formula; symmetry; functional; me* [m0]
Mo2BTeSe4; P3m1, no. 156; r²SCAN+D4; 0.80